{"compound": "Mn4NiC2As", "space_group": "P-6m2", "method": "PET-OMat-S (machine-learned potential)", "enthalpy of formation [eV per atom]": -0.02}
{"compound": "MnNi15", "space_group": "Pm-3m", "method": "DFT-PBEsol", "enthalpy of formation [eV per atom]": 0.08}